Computed values

With r²SCAN, we obtain for the (100) face of As₄Mg₂SiSn in I4̄, tetragonal (thickness t = 9.0 Å) an EA of 3.7 eV.